Calculated properties

formula; space group; system; functional; remark; result
Si in place of Mo at the CSL interface of tetragonal MoSi2(110) with body-centered cubic Ta(110); -; substituting on the most open Mo site, one antisite atom per 1.06 nm², matched at 3:7 surface cells, rotated by 24.7°, Ta strained by 1.4% and -3.1%; DFT-r2SCAN; "not checked against measurements; an idealized interface, with no sites tried inside the Ta"; segregation energy relative to a substitutional site in bulk MoSi2 (negative = favorable segregation) -2.83 eV
amorphous oxide of Ga and Zn in the atomic ratio 2:1; -; "O atom (bonded to 2 Ga and 2 Zn; 3.74 Å from the defect) at an O vacancy holding one H (charge +1; as H on metal; the missing O was bonded to 2 Ga and 1 Zn; nearest metals Ga at 1.7 Å, Zn at 1.8 Å, Ga at 3.0 Å, Zn at 3.3 Å and Ga at 3.5 Å)"; LAK on r²SCAN geometries; "such values missed their lab check; a learned potential made the glass"; nuclear quadrupole coupling constant C_Q of ¹⁷O -2.44 MHz
AlN; -; substitutional Sc on the Al site paired with substitutional Mg on the Al site (Sc_Al–Mg_Al), charge 0, spin 1/2, about Cs symmetry, nucleus: Al with 4 N at 1.89 to 1.90 Å, 2.86 Å from the atom with the most spin; PBEsol on HSE06 geometries; -; "quadrupole coupling constant C_Q(²⁷Al) 1.78 MHz; integrated spin magnetization in the atom's Voronoi volume -0.002 electrons"
gaseous GaHMeCl; -; name: chlorohydrido(methyl)gallium; binary-encounter-Bethe (BEB) theory on G0W0 levels//ωB97X-D3(BJ); not checked against measurements; "Maxwell-averaged electron ionisation rate coefficient ⟨σv⟩ at T_e = 2 eV 2e-16 m³/s; Maxwell-averaged electron ionisation rate coefficient ⟨σv⟩ at T_e = 3 eV 1.9e-15 m³/s; Maxwell-averaged electron ionisation rate coefficient ⟨σv⟩ at T_e = 5 eV 1.3e-14 m³/s; Maxwell-averaged electron ionisation rate coefficient ⟨σv⟩ at T_e = 10 eV 7.1e-14 m³/s"
vacancy-compensated Gd-doped HfO2 (monoclinic, P21/c) with 6.25% Gd on cation sites and 1.56% vacancies on O sites; -; Hf30Gd2O63 SQS supercell, one configuration, matched to the polar phase's (001) plane at -1% biaxial strain, own lowest-energy orientation; DFT-r2SCAN; not checked against measurements; ΔE vs. polar Pca21 film -32.3 meV per formula unit
bilayer of GaSe-type GaInSe2 (Se-Ga-In-Se from the bottom) on ZrSe2 in AbC AbbA stacking; -; site letters run upward, cations lowercase and anions uppercase, layers constrained to equal in-plane lattice constants; optB86b-vdW; not checked against measurements; "valence-band maximum (VBM) vs. vacuum above the slab -6.042 eV; CBM energy referenced to the top-surface vacuum level -5.493 eV"
a-InGaZnO4 surface at a coverage of 6.9 OH/nm²; -; band of the O-H stretch of hydrogen-bonded OH bonded to Ga and In (one mode per cell) at the reacting site after the step O-H* + AlMe3 → O-AlMe2* + CH4, 1.2 nm² per periodic cell; rev-vdW-DF2; "one small patch, and a learned potential made the glass; the product may have lower forms"; average length of the stretching bonds 0.992 angstrom
o-HfO2; Pca21; substitutional F on the O site paired with substitutional Al on the Hf site (F_O–Al_Hf), charge +1, spin 1/2, on the O site with 3 Hf at a mean 2.10 Å, about C1 symmetry, nucleus: O with 3 Hf at 2.01 to 2.21 Å, 2.78 Å from the atom with the most spin; DFT-HSE06; "a lower, rearranged state exists; the electron may be partly the host's own"; p-orbital spin population in the atom's PAW sphere 0.027 electrons
α-cristobalite SiO2(101) surface with 4.9 single silanol groups/nm²; -; "reaction O-Si(SiCl3)Cl2* + Me2NNH2 → O-Si(SiCl3)Cl(NHNMe2)* + HCl (co-reactant's ligand exchange; following O-H* + Si2Cl6 → O-Si(SiCl3)Cl2* + HCl; the grafted Si is bonded to one O of the surface; SiCl3 = trichlorosilyl), A_cell = 1.63 nm²"; HSE06-D3(BJ)//r²SCAN+rVV10 with a CCSD(T) cluster correction; not checked against measurements; "initial-state adsorption energy ΔE_ads (negative if energetically favourable) -0.88 eV; E_rxn (non-interacting reactants to non-interacting products) -0.07 eV; E(adsorbed products before desorption) − E(separated reactants) -0.37 eV; volatile by-product desorption energy 0.30 eV"
amorphous oxide of Ga and Zn in the atomic ratio 1:5; -; "O atom (neighbours Zn at 2.00 Å (which has 4 O), Zn at 2.01 Å (4 O), Zn at 2.05 Å (4 O), Zn at 2.06 Å (4 O); 2.86 Å from the defect) at an O vacancy (charge +2; the missing O was bonded to 1 Ga and 3 Zn; nearest metals Zn at 2.2 Å, Zn at 2.4 Å, Zn at 2.8 Å, Ga at 2.9 Å and Ga at 3.1 Å), broadening = 1 eV, energy calibrated to expt. ZnO peak"; LAK with a full core hole on r²SCAN geometries; "not checked against measurements; a learned potential made the glass; includes a lasting rearrangement of the glass"; "O K-edge σ_abs at peak 1 of 3 0.72 Mb; peak absorption cross section at the oxygen K edge (2nd peak out of 3) 1.11 Mb; O K-edge absorption cross section at the 3rd of 3 peaks 0.46 Mb"
HF-induced splitting of the Si–N bond in a water-solvated silicon nitride cluster (SiF3-NHSi(NH2)3); -; associative pathway, 3 additional explicit waters, etchant concentration 1 mol/L; LC-ωPBE-D3(BJ)/SMD//B3LYP-D4; this method missed its lab check; "G(reactant complex) − G(separated reactants) at 25 °C -0.1 kJ/mol; relative Gibbs energy of TS1 (Si-F formation, 25 °C, separated reactants taken as zero) 11.1 kJ/mol; Gibbs energy change from the separated reactants to the first intermediate (adduct) at 25 °C -54.0 kJ/mol; Gibbs free energy of TS2 (Si–O bond formation) relative to the separated reactants at 25 °C -21.9 kJ/mol; Gibbs energy ΔG of the 2nd intermediate (addition complex) relative to the infinitely separated reactants at 25 °C -31.7 kJ/mol; free energy of the third transition state (2 hydrogen transfers) relative to the isolated reactants at 25 °C -9.9 kJ/mol"
an O vacancy near the interface of amorphous SiO2 on β-Ga2O3(-201); -; 0.9 Å into the β-Ga2O3 from interface 2, total charge +1, reaction: H in the O vacancy → the vacancy + H on a nearby anion; DFT-r2SCAN; "one path at one site in one model; not checked against measurements"; forward barrier height 1.51 eV
zinc-blende ZnS; -; interstitial Co atom (Co_i); r²SCAN with HSE06 band edges; "a lower state may be missing; a charge may not be stable"; lowest stable charge state -1 e
amorphous oxide of In and Ga in the atomic ratio 1:5; -; "14 O atoms (those within 4 Å of the defect) at an O vacancy holding one H (charge +1; as H on metal; the missing O was bonded to 3 Ga; nearest metals Ga at 1.9 Å, Ga at 2.1 Å, Ga at 2.4 Å, Ga at 3.4 Å and Ga at 3.6 Å)"; DFT-r2SCAN; "not checked against measurements; a learned potential made the glass; includes a lasting rearrangement of the glass; without the cell's charged background, about 0.2 eV higher per unit of positive charge"; mean O 1s binding energy shift in the initial-state approximation, relative to the same atoms without the defect 0.16 eV
nitrogen vacancy near the SiO2/GaN(1-100) interface; -; 1.7 Å from interface 1 on the GaN side, site with 4 Ga neighbors; DFT-HSE06; one site in one model; "total spin magnetic moment (q = -3) 0.00 μ_B; d_min(Ga–Ga) across the vacancy, q = -3 2.47 angstrom"
GaAs; -; substitutional Si on the As site paired with substitutional Se on the As site (Si_As–Se_As), charge 0, Cs symmetry, local vibrational mode: the 3rd highest of 3, mainly a stretch of Ga-Si; HSE06 at r²SCAN's lattice; -; harmonic wavenumber for a supercell of 64 lattice sites with single-k-point sampling 384 1/cm
gas-phase conversion of Ta(CH3)3Cl2 to Ta(CH3S)(CH3)3Cl via protonolysis by CH3SH with release of HCl; -; -; ωB97M-V//ωB97X-D3(BJ); this method missed its lab check on activation energies; Δ‡H at 298 K (singlet PES, referenced to separated reactants) 74.7 kJ/mol
β-Si3N4; -; substitutional Ge on the Si site paired with substitutional C on the Si site (Ge_Si–C_Si), charge +1, spin 1/2, about C1 symmetry, nucleus: Ge with 4 N at 1.80 to 1.90 Å, part of the defect, 3.34 Å from the atom with the most spin; PBEsol on HSE06 geometries; the isotropic part lacks core polarization; "⁷³Ge Fermi contact hyperfine interaction 2.20 MHz; anisotropic ⁷³Ge hyperfine coupling constant b (A∥ = a + 2b) -0.12 MHz"
isolated system of one neutral lutetium atom and one neutral mercury atom; -; lowest electronic state found, relative to the separated-atom limit; scalar-relativistic PBE0; not checked against measurements; "E_int at R = 0.45 Å 7528.2 eV; E_int at R = 0.5 Å 5299.4 eV; E_int at R = 0.6 Å 2686.3 eV; E_int at R = 0.7 Å 1473.0 eV; E_int at R = 0.8 Å 845.1 eV; E_int at R = 0.9 Å 501.3 eV"
fluorinated α-Al2O3(0001), with 10.2 F per nm²; -; ligand transfer F* + SiCl3(CH3) → Cl* + SiFCl2(CH3), which hands Cl to a top Al atom (originally bonded to 2 O and 2 F), 1.37 nm² cell; rev-vdW-DF2//r²SCAN+rVV10; "r2SCAN+rVV10 missed its lab check on barriers; the barrier may be largely the molecule's release from another site; the starting site has a lower form"; "activation barrier relative to the adsorbed state 0.53 eV; relative energy of the transition state, with the separated reactants as zero 0.15 eV; reverse reaction barrier with the products still adsorbed 0.48 eV"
Si–Ge bond cleavage in SiH2(GeH3)-GeH3 (a cluster model of SiGe) by HF2⁻ in aqueous solution; -; associative pathway, 2 additional explicit waters, etchant concentration 1 mol/L; LC-ωPBE-D3(BJ)/SMD//B3LYP-D4; this method missed its lab check; "G(reactant complex) − G(separated reactants) at 25 °C 28.7 kJ/mol; relative Gibbs energy of TS1 (Si-F formation, 25 °C, separated reactants taken as zero) 68.0 kJ/mol; Gibbs energy change from the separated reactants to the first intermediate (adduct) at 25 °C 65.1 kJ/mol; relative free energy of the bond-cleaved second intermediate bearing a new group on its center (25 °C, sum of isolated reactants set to zero) 100.9 kJ/mol; ΔG‡(TS3) relative to separated reactants (Si–F formation + 2 H transfers, 25 °C) 102.0 kJ/mol; product-complex free energy at 25 °C, referenced to the free reactants -45.2 kJ/mol"
ordered Hf0.5Zr0.5O2; Pc; substitutional W on the Hf site paired with substitutional Al on the Hf site (W_Hf–Al_Hf), polar orthorhombic phase, alternating Hf/Zr (001) layers, charge state +1; DFT-r2SCAN; such values missed their lab check; "oxygen 1s initial-state core-level shift (CLS) in binding energy with respect to the pristine crystal, for the one atom with the lower value among 2 inequivalent types 3.7 Å from the center of the defect -0.11 eV; initial-state O 1s core-level shift (CLS, binding-energy scale) from pristine bulk for one atom in the shell 3.7 Å from the defect center, higher in value of the shell's 2 site classes 0.25 eV; initial-state chemical shift of the oxygen 1s binding energy for one atom 4.1 Å from the centre of the defect, referenced to the perfect lattice 0.23 eV"
5L MoS2 (AbA/CaC/AbA/CaC/AbA stacking); -; stacking written from the bottom layer up, anion sites capitalized; rev-vdW-DF2; "not checked against measurements; this method probably binds layers somewhat too strongly"; interlayer binding energy per interface 22.65 meV/Å^2
cubic Sc2O3; -; substitutional N on the O site paired with substitutional Mg on the Sc site (N_O–Mg_Sc), charge +3, C1 symmetry, atom: the defect's Mg, with 5 O as neighbours; DFT-r2SCAN; -; "largest wavenumber from the one-atom partial Hessian (rest of the lattice frozen) 386 1/cm; ν̃_E (intermediate-stiffness axis, all other atoms fixed) 372 1/cm; ν̃_E (softest axis, all other atoms fixed) 321 1/cm"